First-principles data

| Formula | Symmetry | Theory | Remark | Result | experiment |
|---|---|---|---|---|---|
| ThOI2 | P63/mmc | HSE06+D3 | - | computed direct band gap 2.30 eV; computed SOC-corrected band gap 1.88 eV; mass per unit volume 7.63 g/cc; energy above the lowest-energy combination of other phases -37 meV per atom | - |
| tetragonal HgAg2GeS4 | No. 82 | HSE06 | - | computed direct band gap 1.57 eV | - |
| cubic Sn6SiO8 | No. 216 | HSE06 | - | computed direct band gap 2.57 eV | - |
| CeSiO4 | I41/amd | HSE06 | - | computed direct band gap 3.39 eV; computed SOC-corrected band gap 3.24 eV; mass per unit volume 5.14 g/cc; energy above the lowest-energy combination of other phases 23 meV per atom | - |
| monoclinic Sn5P12S5 | No. 4 | HSE06 | - | computed direct band gap 0.83 eV | - |
| tetragonal AlMg2CuSe4 | No. 121 | r2SCAN | - | computed direct band gap 1.94 eV | - |
| tetragonal ZnSb2 | No. 96 | HSE06 | - | computed direct band gap 0.75 eV | - |
| rhombohedral Al2CdO4 | No. 148 | HSE06 | - | computed direct band gap 4.55 eV | - |
| Pb7Bi4Se13 | C2/m | HSE06 | - | computed direct band gap 0.95 eV | band gap = 0.29 eV (monoclinic) |
| orthorhombic Tm2Te3 | No. 70 | HSE06 | 4f levels left out | computed direct band gap 1.09 eV | - |
| spinel Al2ZnS4 | - | HSE06 | - | computed direct band gap 3.46 eV | - |
| triclinic Hf4TeO11 | No. 2 | HSE06 | - | computed direct band gap 4.23 eV; mass per unit volume 7.16 g/cc | - |
| Ti2Ta2O9 | Cmmm | HSE06 | - | computed direct band gap 3.65 eV; computed SOC-corrected band gap 3.08 eV | - |
| tetragonal NbF4 | No. 139 | HSE06 | - | computed direct band gap 2.70 eV; computed SOC-corrected band gap 2.51 eV | - |
| 4H-GaN | P63mc | HSE06 | - | computed direct band gap 3.06 eV; computed SOC-corrected band gap 3.06 eV | GaN (hexagonal): band gap = 3.4 eV (298 K, direct, approximate); GaN (wurtzite, P63mc): band gap = 3.5 eV (300 K) |
| tetragonal Cd4Hg2K2Te7 | No. 102 | HSE06 | - | computed direct band gap 1.75 eV; computed SOC-corrected band gap 1.53 eV; mass per unit volume 5.53 g/cc; energy above the lowest-energy combination of other phases 19 meV per atom | - |